Simulation summary

Formula  Symmetry  Functional  Result
CuAlCo2  P-6m2  MACE-MPA-0 (machine-learned potential)  elastic constant C44 64.72 GPa; Poisson's ratio (Hill average) 0.310; longitudinal speed of sound in a polycrystal 5.651 km/s; transverse speed of sound in a polycrystal 2.963 km/s; elastic Debye temperature 434.2 K
SnMgN2  R3m  MACE-MPA-0 (machine-learned potential)  elastic constant C44 46.56 GPa; Poisson's ratio (Hill average) 0.309; longitudinal speed of sound in a polycrystal 6.489 km/s; transverse speed of sound in a polycrystal 3.414 km/s; elastic Debye temperature 464.9 K
GaIn2Sb2As  P3m1  PET-OMat-S (machine-learned potential)  elastic constant C44 18.01 GPa; Poisson's ratio (Hill average) 0.286; Vickers hardness (empirical estimate) 3.009 GPa; longitudinal speed of sound in a polycrystal 3.542 km/s; transverse speed of sound in a polycrystal 1.938 km/s; elastic Debye temperature 202.2 K
TlBGaAl2As5  R3m  PET-OMat-S (machine-learned potential)  elastic constant C44 27.62 GPa
B7P3Sb4  R3m  PET-MAD-S 1.6+D3(BJ) (machine-learned potential)  elastic constant C44 94.34 GPa; Poisson's ratio (Hill average) 0.189; Vickers hardness (empirical estimate) 15.81 GPa; longitudinal speed of sound in a polycrystal 7.265 km/s; transverse speed of sound in a polycrystal 4.501 km/s; elastic Debye temperature 598.5 K
Al4Sn  R-3m  PET-OMat-S (machine-learned potential)  elastic constant C44 1.77 GPa
Zn2PCl  P3m1  PBEsol+D3(BJ)  elastic constant C44 13.67 GPa; Poisson's ratio (Hill average) 0.357
Zn3SeTe2  P3m1  Stillinger-Weber (force field)  elastic constant C44 25.25 GPa; Poisson's ratio (Hill average) 0.321; longitudinal speed of sound in a polycrystal 4.396 km/s; transverse speed of sound in a polycrystal 2.259 km/s; elastic Debye temperature 252.7 K